DFT results

Compound	Space group	Case	Theory	Remark	Result
NiSnGe	F4̄3m, #216	-	DFT-HSE06	-	ω_max(Γ) of the simulation cell 209.9 cm⁻¹; ΔE_mix vs. Fm3̄m NiSn₂ and Fm3̄m NiGe₂ 34.01 meV/atom
Th₂N₂ClF	R3m, #160	-	DFT-r2SCAN	-	ω_max(Γ) of the simulation cell 626.8 cm⁻¹
Ta4Mo3	P6/mmm	-	HSE12	doubtful: differences from other cells or methods may come from unequal k-meshes, smearings or other settings	ω_max(Γ) of the simulation cell 318.6 cm⁻¹
MgPbSn₄SeS₅	Pm, #6	-	DFT-PBEsol	-	ω_max(Γ) of the simulation cell 245.8 cm⁻¹
K2BaMnBr6	P-3m1	-	DFT-HSE06	-	ω_max(Γ) of the simulation cell 184.8 cm⁻¹; maximum atom-resolved spin moment 4.669 Bohr magnetons
La2SnPbO2	P4mm	-	DFT-r2SCAN	-	ω_max(Γ) of the simulation cell 506.3 cm⁻¹; ΔE_mix vs. P4/nmm LaSnO and P4/nmm LaPbO 3.068 meV/atom
CsYIn₂I₆	R3, #146	-	DFT-r2SCAN	-	ω_max(Γ) of the simulation cell 150.9 cm⁻¹
ZnCdAt₄	P2/m, #10	-	HSE06+D3	-	ω_max(Γ) of the simulation cell 135.6 cm⁻¹; ΔE_mix vs. P3̄m1 CdAt₂ and P3̄m1 ZnAt₂ 7.241 meV/atom
ZrSnS3Se	P3m1	-	r²SCAN+D3(BJ)	-	ω_max(Γ) of the simulation cell 342.3 cm⁻¹
IrPb	P6₃/mmc, #194	-	PET-OMAD-S (machine-learned potential)	-	ω_max(Γ) of the simulation cell 159.3 cm⁻¹
Zn₃CdAs₈	P3̄m1, #164	-	DFT-r2SCAN	-	ω_max(Γ) of the simulation cell 198.7 cm⁻¹; ΔE_mix vs. P3̄m1 CdAs₂ and P3̄m1 ZnAs₂ 10.49 meV/atom
K₃NaW₂O₈	P3̄m1, #164	-	DFT-r2SCAN	-	ω_max(Γ) of the simulation cell 957.8 cm⁻¹
RhAsSe	Pmn2₁, #31	-	DFT-PBEsol	-	ω_max(Γ) of the simulation cell 285.6 cm⁻¹
RbMgAsBr₆	P312, #149	-	DFT-HSE06	-	ω_max(Γ) of the simulation cell 264.5 cm⁻¹
Cu₂CoCrO₄	C2/m, #12	-2.4% biaxial strain in the (001) plane	DFT-PBEsol	-	ω_max(Γ) of the simulation cell 716.9 cm⁻¹; maximum atom-resolved spin moment 2.254 Bohr magnetons; ⟨σ_∥⟩ (tension positive) -6.350 GPa
AlIn₃NP₂As	Pm, #6	-	GFN1-xTB (tight binding)	-	ω_max(Γ) of the simulation cell 390.8 cm⁻¹; ΔE_mix vs. Pm Al₄NP₂As and Pm In₄NP₂As -124.7 meV/atom